Relaxed structures from a DFT study of Pt on Ti's site in SrTiO3 (I4/mcm)

They can include metastable forms and reference structures, such as a clean host or a free molecule. Learned potentials proposed many of the starting structures, and made any amorphous part.

A periodic cell (O78PtSr26Ti25, charge -1, net moment 1 μB), relaxed in HSE06:
130
Lattice="11.0356 -5.5178 0 8.2767 8.2767 3.913 -2.7588 2.759 11.7386" pbc="T T T"
Pt 11.037 -5.485 0.025
Sr 11.028 -2.77 1.97
O 8.136 -2.675 1.996
Sr 2.793 0.007 1.956
O 5.635 0.039 2.01
Sr 8.271 -0.012 1.955
O 11.165 0.046 2.005
O 2.605 2.799 2.016
Sr 5.518 2.767 1.954
O 9.684 -4.057 3.847
O 9.635 -1.288 3.849
O 4.165 1.481 3.846
O 9.731 6.935 3.793
Ti 8.283 -2.794 3.928
O 4.104 -1.286 3.891
Ti 5.525 -0.018 3.903
Ti 11.032 -0.02 3.887
O 9.679 1.461 3.866
O 15.19 1.466 3.868
Ti 2.759 2.74 3.894
Ti 8.269 2.749 3.885
Ti 13.774 2.754 3.891
O 4.109 4.234 3.862
O 9.633 4.209 3.892
O 15.131 4.237 3.877
Ti 5.531 5.524 3.885
Ti 11.021 5.525 3.887
O 6.934 1.399 4.038
O 12.442 1.416 4.033
O 6.851 -1.346 4.057
O 12.382 -1.345 4.054
O 1.43 1.425 4.143
O 6.856 4.143 4.057
O 12.377 4.163 4.083
O 6.895 6.864 4.081
Sr 8.285 -0.009 5.845
Sr 13.791 0.001 5.849
Sr 11.039 -2.758 5.88
O 8.423 -2.708 5.851
Sr 2.771 -0.002 5.885
O 5.359 0.115 5.907
O 10.918 0.071 5.909
O 2.914 2.838 5.941
Sr 5.524 2.761 5.854
O 8.391 2.804 5.93
Sr 11.027 2.764 5.852
O 13.93 2.798 5.921
Sr 16.543 2.751 5.881
Sr 8.267 5.528 5.863
Sr 13.792 5.516 5.872
O 5.377 5.557 5.942
O 10.894 5.607 5.942
O 8.543 8.304 6.097
O 6.903 -1.267 7.647
Ti 8.275 -2.789 7.824
Ti 5.528 -0.029 7.798
Ti 11.035 -0.021 7.793
O 1.352 1.478 7.801
O 6.865 1.476 7.804
O 12.38 1.476 7.759
Ti 2.776 2.742 7.805
Ti 8.276 2.739 7.8
Ti 13.778 2.74 7.797
O 1.409 4.24 7.78
O 6.928 4.23 7.791
O 12.451 4.229 7.768
Ti 5.512 5.502 7.805
Ti 11.018 5.512 7.81
O 6.865 6.975 7.817
O 9.701 -1.347 7.91
O 15.206 4.159 7.947
Ti 8.291 8.248 7.868
O 4.096 1.418 7.983
O 9.616 1.405 7.966
O 15.14 1.407 7.973
O 4.174 4.168 7.999
O 9.695 4.157 7.954
O 9.639 6.892 8.089
O 8.017 -2.633 9.608
Sr 2.769 -0.001 9.777
O 5.656 0.02 9.822
Sr 8.27 -0.014 9.759
O 11.176 0.065 9.822
Sr 5.522 2.746 9.774
Sr 0.003 2.764 9.771
O 2.624 2.831 9.849
O 8.163 2.827 9.842
Sr 11.026 2.756 9.766
O 13.631 2.786 9.827
Sr 2.765 5.518 9.776
Sr 8.272 5.497 9.792
Sr 13.799 5.512 9.763
Sr 5.508 8.27 9.785
O 11.193 5.515 9.852
O 5.641 5.567 9.857
O 8.125 8.353 9.878
O 9.658 -1.269 11.642
O 15.131 4.194 11.595
Ti 5.504 -0.016 11.743
Ti 11.048 -0.002 11.708
O 4.181 1.471 11.669
O 9.691 1.474 11.693
Ti 2.754 2.747 11.718
Ti 8.274 2.731 11.721
Ti 13.8 2.752 11.706
O 4.119 4.222 11.721
O 9.632 4.23 11.716
Ti 5.521 5.496 11.72
Ti 11.038 5.491 11.711
O 4.155 6.977 11.697
O 9.69 6.98 11.67
Ti 8.275 8.253 11.735
O 6.828 -1.341 11.924
O 1.432 1.397 11.876
O 6.938 1.41 11.861
O 12.435 1.394 11.884
O 1.357 4.169 11.882
O 6.869 4.17 11.888
O 12.387 4.159 11.909
O 6.928 6.926 11.896
O 12.446 6.929 11.859
O 6.866 9.679 11.889
Sr 11.04 2.753 13.696
O 13.931 2.809 13.74
Sr 8.275 5.514 13.698
Sr 13.773 5.523 13.699
Sr 5.517 8.295 13.711
O 8.439 8.29 13.748
O 5.394 5.588 13.757
O 10.913 5.597 13.754

A periodic cell (O78PtSr26Ti25), relaxed in HSE06:
130
Lattice="11.0356 -5.5178 0 8.2767 8.2767 3.913 -2.7588 2.759 11.7386" pbc="T T T"
Sr 11.069 -2.755 1.944
Sr 2.792 -0.006 1.939
Sr 8.314 0.004 1.938
Sr 5.553 2.753 1.933
O 8.258 -2.688 2.007
O 5.487 -0.088 2.004
O 11.002 -0.085 2.004
O 2.759 2.84 2.009
O 9.572 -4.197 3.904
Ti 8.336 -2.761 3.884
Ti 5.578 -0.001 3.879
Ti 11.091 0.004 3.878
O 4.052 1.326 3.904
O 9.565 1.313 3.905
O 15.082 1.319 3.902
O 1.301 1.435 3.893
O 6.809 1.424 3.894
O 12.324 1.431 3.893
Ti 2.801 2.745 3.876
Ti 8.335 2.76 3.875
Ti 13.851 2.761 3.876
Ti 5.544 5.488 3.876
Ti 11.085 5.524 3.887
O 9.598 6.8 3.882
O 6.794 6.94 3.867
Pt 8.27 8.271 3.937
O 4.159 -1.443 4.013
O 9.683 -1.448 4.017
O 6.92 -1.329 4.008
O 12.446 -1.324 3.997
O 4.179 4.085 4.025
O 9.689 4.061 4.01
O 15.201 4.072 4.012
O 6.923 4.188 4.005
O 12.437 4.196 3.999
Sr 11.079 2.757 5.849
Sr 13.83 5.518 5.85
O 8.242 -2.843 5.923
Sr 11.068 -2.756 5.862
Sr 2.803 -0.003 5.86
Sr 8.318 -0.006 5.851
Sr 13.827 -0.002 5.851
O 5.492 0.074 5.915
O 11.026 0.073 5.912
O 2.727 2.686 5.917
O 8.244 2.679 5.917
O 13.765 2.681 5.914
Sr 5.557 2.751 5.851
Sr 16.574 2.761 5.863
Sr 8.315 5.503 5.855
O 5.503 5.596 5.918
O 11.022 5.58 5.915
O 8.253 8.181 5.926
Ti 8.33 -2.756 7.807
O 6.809 -1.434 7.805
O 9.577 -1.33 7.786
Ti 5.574 0.001 7.792
Ti 11.09 -0.004 7.791
Ti 2.814 2.763 7.788
Ti 8.334 2.756 7.789
Ti 13.848 2.758 7.792
O 1.294 4.08 7.824
O 6.811 4.083 7.817
O 12.331 4.08 7.818
O 4.052 4.187 7.81
O 9.569 4.185 7.809
O 15.09 4.183 7.81
Ti 5.574 5.518 7.789
Ti 11.096 5.516 7.796
Ti 8.33 8.269 7.84
O 1.399 1.316 7.918
O 6.918 1.318 7.926
O 12.44 1.319 7.917
O 4.156 1.431 7.91
O 9.678 1.43 7.914
O 15.2 1.433 7.913
O 6.924 6.837 7.931
O 9.684 6.948 7.919
O 8.276 -2.675 9.783
O 5.482 -0.077 9.825
O 11.008 -0.075 9.822
Sr 2.793 0.005 9.766
Sr 8.309 -0.011 9.771
Sr 0.006 2.761 9.783
O 2.746 2.821 9.831
Sr 5.552 2.763 9.76
O 8.259 2.828 9.83
Sr 11.074 2.752 9.763
O 13.771 2.823 9.827
O 5.482 5.435 9.83
O 11.009 5.428 9.828
Sr 2.79 5.524 9.762
Sr 8.316 5.512 9.77
Sr 13.839 5.515 9.765
Sr 5.552 8.282 9.773
O 8.269 8.348 9.802
Ti 5.544 0.031 11.703
Ti 11.071 0 11.701
O 4.072 1.307 11.729
O 9.576 1.325 11.734
O 1.312 1.416 11.72
O 6.809 1.438 11.722
O 12.323 1.415 11.71
Ti 2.797 2.781 11.701
Ti 8.325 2.762 11.703
Ti 13.845 2.755 11.705
Ti 5.572 5.522 11.7
Ti 11.089 5.517 11.702
O 4.049 6.833 11.731
O 9.573 6.839 11.711
O 6.811 6.946 11.712
O 12.331 6.94 11.723
Ti 8.333 8.28 11.73
O 9.734 -1.434 11.845
O 6.932 -1.297 11.825
O 4.175 4.063 11.84
O 9.678 4.078 11.84
O 15.19 4.068 11.832
O 1.431 4.188 11.826
O 6.928 4.197 11.828
O 12.436 4.184 11.833
O 6.927 9.697 11.805
O 13.75 2.66 13.739
Sr 11.066 2.757 13.669
Sr 8.317 5.518 13.676
Sr 13.829 5.521 13.671
O 5.5 5.59 13.742
O 11.015 5.593 13.74
O 8.259 8.181 13.722
Sr 5.551 8.285 13.681

A periodic cell (O78PtSr26Ti25, charge +1, net moment 1 μB), relaxed in HSE06:
130
Lattice="11.0356 -5.5178 0 8.2767 8.2767 3.913 -2.7588 2.759 11.7386" pbc="T T T"
Sr 8.3 0.012 1.941
Sr 5.541 2.747 1.932
O 8.252 -2.705 2.006
Sr 11.042 -2.747 1.952
O 5.479 -0.075 2.001
O 10.995 -0.068 2.003
Sr 2.785 -0.013 1.958
O 2.754 2.827 2.005
O 9.574 -4.186 3.915
Ti 8.328 -2.761 3.876
Ti 5.569 -0.002 3.876
Ti 11.088 -0.002 3.878
O 4.049 1.334 3.912
O 9.567 1.332 3.916
O 15.087 1.322 3.912
O 1.302 1.44 3.898
O 6.804 1.438 3.902
O 12.326 1.438 3.9
Ti 2.767 2.716 3.868
Ti 13.858 2.736 3.874
Ti 8.33 2.752 3.871
Ti 5.507 5.442 3.872
Ti 11.11 5.483 3.891
O 9.529 6.824 3.888
O 6.798 6.984 3.864
Pt 8.259 8.27 3.937
O 4.147 -1.434 3.996
O 9.676 -1.436 4.006
O 6.913 -1.323 3.994
O 12.445 -1.316 3.983
O 4.186 4.093 4.014
O 9.682 4.085 3.995
O 15.22 4.057 4.002
O 6.93 4.221 3.986
O 12.443 4.213 3.985
Sr 8.311 -0.003 5.847
O 8.233 -2.827 5.923
Sr 11.057 -2.756 5.861
Sr 2.792 -0.007 5.861
Sr 13.812 -0.009 5.856
O 5.484 0.06 5.911
O 11.025 0.063 5.911
O 2.721 2.706 5.914
Sr 5.545 2.739 5.855
O 8.235 2.705 5.913
Sr 11.069 2.746 5.855
O 13.756 2.7 5.911
Sr 16.561 2.758 5.871
Sr 8.301 5.489 5.869
Sr 13.823 5.518 5.868
O 5.506 5.59 5.916
O 11.006 5.57 5.908
O 8.238 8.186 5.924
Ti 8.326 -2.745 7.792
O 6.806 -1.431 7.813
O 9.576 -1.336 7.788
Ti 5.566 0.002 7.787
Ti 11.082 0 7.789
Ti 2.803 2.762 7.782
Ti 8.324 2.756 7.786
Ti 13.84 2.76 7.79
O 1.293 4.087 7.834
O 6.811 4.093 7.83
O 12.329 4.091 7.823
O 4.054 4.184 7.817
O 9.567 4.182 7.824
O 15.088 4.184 7.82
Ti 5.559 5.512 7.783
Ti 11.084 5.515 7.793
O 1.387 1.318 7.903
O 6.903 1.326 7.909
O 12.426 1.327 7.912
O 4.143 1.426 7.898
O 9.665 1.426 7.896
O 15.188 1.431 7.899
O 6.914 6.849 7.928
O 9.673 6.95 7.908
Ti 8.307 8.252 7.855
Sr 2.78 0.006 9.747
Sr 11.06 2.773 9.748
Sr 2.783 5.533 9.749
O 8.275 -2.679 9.788
O 5.473 -0.068 9.824
O 10.987 -0.069 9.825
Sr 8.288 0.004 9.759
Sr 0.001 2.765 9.766
O 2.733 2.803 9.831
Sr 5.535 2.774 9.752
O 8.251 2.8 9.831
O 13.767 2.812 9.828
O 5.469 5.447 9.829
O 11.001 5.445 9.826
Sr 8.302 5.511 9.771
Sr 13.827 5.523 9.757
Sr 5.541 8.285 9.768
O 8.265 8.334 9.798
Ti 5.482 0.064 11.696
Ti 11.07 0.056 11.693
O 4.048 1.288 11.735
O 9.556 1.286 11.749
O 1.258 1.433 11.729
O 6.8 1.408 11.735
O 12.308 1.413 11.71
Ti 2.756 2.809 11.698
Ti 8.299 2.775 11.699
Ti 13.845 2.782 11.703
Ti 5.549 5.535 11.693
Ti 11.08 5.524 11.698
O 4.042 6.83 11.741
O 9.565 6.835 11.725
O 6.807 6.933 11.715
O 12.325 6.934 11.729
Ti 8.32 8.284 11.737
O 6.954 -1.332 11.82
O 4.149 4.059 11.828
O 9.669 4.06 11.824
O 15.182 4.071 11.824
O 1.397 4.178 11.815
O 6.911 4.172 11.812
O 12.427 4.177 11.82
O 6.913 9.689 11.79
O 9.69 -1.478 11.85
O 13.739 2.674 13.735
Sr 11.046 2.762 13.67
Sr 8.305 5.507 13.667
Sr 13.815 5.527 13.665
O 5.495 5.573 13.739
O 11.009 5.576 13.741
O 8.245 8.199 13.721
Sr 5.538 8.274 13.674

A periodic cell (O78PtSr26Ti25, charge +1, net moment 1 μB), relaxed in HSE06:
130
Lattice="11.0356 -5.5178 0 8.2767 8.2767 3.913 -2.7588 2.759 11.7386" pbc="T T T"
Sr 8.311 0.019 1.947
Sr 5.55 2.755 1.942
O 8.256 -2.702 2.004
Sr 11.07 -2.746 1.959
O 5.499 -0.088 2.009
O 11.007 -0.075 2.012
Sr 2.788 0.001 1.966
O 2.761 2.832 2.019
O 9.581 -4.198 3.881
Ti 8.333 -2.755 3.867
Ti 5.577 0.003 3.881
Ti 11.095 0.005 3.887
O 4.061 1.327 3.918
O 9.568 1.319 3.915
O 15.075 1.315 3.909
O 1.304 1.429 3.902
O 6.814 1.414 3.913
O 12.321 1.433 3.912
Ti 2.799 2.741 3.883
Ti 13.868 2.74 3.89
Ti 8.341 2.76 3.885
Ti 5.54 5.469 3.884
Ti 11.121 5.494 3.926
O 9.545 6.829 3.887
O 6.782 6.95 3.873
Pt 8.265 8.271 3.947
O 4.145 -1.436 4.003
O 9.676 -1.447 4.015
O 6.916 -1.345 4.011
O 12.445 -1.327 4.006
O 4.178 4.087 4.029
O 9.682 4.07 4.007
O 15.204 4.064 4.011
O 6.917 4.188 4.005
O 12.432 4.204 4.009
O 8.257 -2.854 5.927
Sr 11.079 -2.742 5.873
Sr 2.805 -0.004 5.879
O 5.492 0.05 5.927
Sr 8.317 0.007 5.851
Sr 13.825 -0.008 5.866
O 11.017 0.06 5.922
O 2.731 2.684 5.928
Sr 5.555 2.747 5.861
O 8.245 2.689 5.923
Sr 11.074 2.744 5.869
O 13.764 2.689 5.918
Sr 16.57 2.753 5.877
Sr 8.305 5.495 5.881
Sr 13.831 5.519 5.874
O 5.497 5.588 5.923
O 10.988 5.593 5.906
O 8.252 8.172 5.891
Ti 8.323 -2.754 7.762
O 6.823 -1.444 7.827
O 9.578 -1.344 7.806
Ti 5.572 0.002 7.795
Ti 11.085 -0.001 7.8
Ti 2.812 2.765 7.799
Ti 8.331 2.758 7.798
Ti 13.848 2.757 7.799
O 1.305 4.089 7.834
O 6.818 4.09 7.827
O 12.33 4.098 7.814
O 4.062 4.171 7.827
O 9.573 4.179 7.825
O 15.096 4.174 7.824
Ti 5.573 5.517 7.796
Ti 11.09 5.519 7.817
O 1.381 1.323 7.918
O 6.907 1.321 7.923
O 12.424 1.331 7.919
O 4.15 1.409 7.929
O 9.667 1.42 7.918
O 15.183 1.422 7.916
O 6.911 6.846 7.928
O 9.661 6.952 7.912
Ti 8.32 8.279 7.908
O 5.512 -0.1 9.845
O 11.007 -0.074 9.833
Sr 2.793 0.006 9.769
Sr 8.3 0.01 9.771
Sr 0.011 2.771 9.787
O 2.736 2.808 9.84
Sr 5.544 2.777 9.763
O 8.252 2.814 9.838
Sr 11.068 2.76 9.768
O 13.765 2.824 9.834
O 5.482 5.444 9.836
Sr 2.784 5.53 9.763
Sr 8.309 5.508 9.787
O 11.003 5.451 9.828
Sr 13.825 5.518 9.765
Sr 5.54 8.268 9.777
O 8.245 8.36 9.804
O 8.259 -2.659 9.851
Ti 11.06 0.024 11.705
Ti 5.501 0.067 11.706
O 4.076 1.292 11.729
O 9.581 1.322 11.746
O 1.301 1.416 11.737
O 6.812 1.427 11.738
O 12.322 1.408 11.72
Ti 2.767 2.81 11.708
Ti 8.313 2.769 11.71
Ti 13.845 2.76 11.712
Ti 5.566 5.524 11.706
Ti 11.087 5.515 11.719
O 4.049 6.837 11.738
O 6.811 6.942 11.722
O 9.566 6.855 11.727
O 12.334 6.929 11.743
O 4.172 4.058 11.836
O 9.668 4.084 11.832
O 15.182 4.076 11.843
O 1.433 4.183 11.832
O 6.923 4.188 11.83
O 12.421 4.178 11.832
Ti 8.328 8.281 11.782
O 9.736 -1.448 11.857
O 6.967 -1.325 11.863
O 6.9 9.698 11.852
O 13.743 2.664 13.745
Sr 11.059 2.754 13.675
Sr 8.313 5.506 13.687
Sr 13.811 5.515 13.672
O 5.493 5.579 13.747
O 11.001 5.586 13.747
O 8.243 8.201 13.738
Sr 5.538 8.263 13.687

A periodic cell (O78PtSr26Ti25), relaxed in HSE06:
130
Lattice="11.0356 -5.5178 0 8.2767 8.2767 3.913 -2.7588 2.759 11.7386" pbc="T T T"
Pt 11.037 -5.478 0.033
O 8.195 -2.705 2.018
Sr 11.033 -2.749 1.965
Sr 2.765 -0.003 1.957
Sr 8.274 -0.003 1.952
O 5.603 0.052 2.013
O 11.118 0.057 2.015
O 2.68 2.81 2.012
Sr 5.521 2.761 1.953
O 9.708 -4.024 3.91
Ti 8.275 -2.785 3.892
O 4.089 -1.263 3.905
O 9.61 -1.27 3.907
Ti 5.519 -0.024 3.889
Ti 11.033 -0.019 3.889
O 4.192 1.497 3.904
O 9.706 1.487 3.911
O 15.216 1.497 3.911
Ti 2.759 2.738 3.886
Ti 8.271 2.739 3.886
Ti 13.791 2.741 3.887
O 9.607 4.245 3.906
O 4.092 4.26 3.902
O 15.108 4.267 3.904
Ti 5.525 5.502 3.89
Ti 11.024 5.501 3.898
O 9.75 6.991 3.887
O 6.843 -1.372 4.025
O 12.363 -1.369 4.016
O 1.438 1.392 4.025
O 6.957 1.38 4.022
O 12.467 1.393 4.024
O 6.833 4.126 4.016
O 12.345 4.147 4.014
O 6.942 6.856 4.024
Sr 11.032 -2.764 5.866
O 8.357 -2.7 5.936
Sr 2.761 -0.008 5.865
Sr 8.276 -0.01 5.858
Sr 13.793 -0.007 5.855
O 5.433 0.06 5.926
O 10.959 0.054 5.926
Sr 16.548 2.75 5.869
O 2.845 2.825 5.927
Sr 5.516 2.751 5.856
O 8.357 2.821 5.928
Sr 11.033 2.752 5.856
O 13.877 2.828 5.926
Sr 8.274 5.516 5.863
Sr 13.786 5.512 5.865
O 5.432 5.561 5.931
O 10.966 5.567 5.926
O 8.374 8.33 5.936
Ti 8.282 -2.774 7.817
O 6.944 -1.264 7.81
Ti 5.513 -0.026 7.801
Ti 11.039 -0.021 7.8
O 1.329 1.497 7.811
O 6.851 1.494 7.82
O 12.367 1.495 7.807
Ti 2.756 2.735 7.796
Ti 8.274 2.734 7.798
Ti 13.792 2.736 7.8
O 1.43 4.255 7.824
O 6.949 4.254 7.827
O 12.469 4.253 7.828
Ti 5.515 5.492 7.801
Ti 11.034 5.493 7.806
O 6.85 7.01 7.819
Ti 8.275 8.25 7.85
O 9.712 -1.367 7.928
O 4.083 1.392 7.929
O 9.604 1.391 7.934
O 15.123 1.393 7.927
O 15.231 4.147 7.944
O 4.192 4.15 7.946
O 9.713 4.151 7.937
O 9.608 6.906 7.935
O 8.182 -2.724 9.792
Sr 2.752 -0.005 9.771
Sr 8.27 -0.002 9.768
O 5.597 0.067 9.837
O 11.128 0.065 9.835
Sr -0.013 2.76 9.777
O 2.682 2.809 9.844
Sr 5.512 2.756 9.768
O 8.2 2.811 9.843
Sr 11.037 2.759 9.768
O 13.706 2.796 9.84
Sr 2.765 5.517 9.769
Sr 8.276 5.506 9.781
Sr 13.799 5.512 9.774
O 5.596 5.581 9.844
O 11.123 5.573 9.84
Sr 5.518 8.274 9.782
O 8.202 8.324 9.815
O 9.614 -1.249 11.704
Ti 5.486 0.006 11.713
Ti 11.057 0.016 11.711
O 4.215 1.491 11.732
O 9.718 1.498 11.735
Ti 2.737 2.748 11.713
Ti 8.272 2.735 11.714
Ti 13.812 2.752 11.715
O 15.113 4.239 11.711
O 4.096 4.25 11.735
O 9.607 4.257 11.734
Ti 5.513 5.492 11.715
Ti 11.033 5.491 11.714
O 4.187 7.01 11.741
O 9.711 7.015 11.719
Ti 8.273 8.249 11.74
O 6.81 -1.38 11.841
O 1.458 1.376 11.846
O 12.462 1.365 11.844
O 1.334 4.137 11.845
O 6.848 4.149 11.845
O 12.358 4.14 11.845
O 6.957 6.911 11.842
O 6.849 9.66 11.821
O 6.964 1.384 11.853
O 12.473 6.906 11.852
Sr 11.042 2.758 13.693
O 13.86 2.807 13.743
Sr 8.273 5.51 13.694
Sr 13.803 5.515 13.696
Sr 5.516 8.3 13.709
O 8.369 8.325 13.733
O 5.445 5.573 13.753
O 10.954 5.576 13.752
